{"compound": "methyl-functionalized amorphous SiO2 (model of SiOCH) with 2.8 Si-CH3/nm² and 1.4 OH/nm²", "system": "tetrakis(dimethylamido)zirconium adsorbed, 1.45 nm² cell, gas at 10 Pa", "method": "transition-state theory on HSE06-D3(BJ)//r2SCAN+rVV10", "remark": "not checked against measurements; one patch of a glass that a learned potential made; the slab may have a lower form", "log10(equilibrium coverage) of the molecularly adsorbed species at 250 °C, as a fraction of sites and with reactions neglected": -7.4}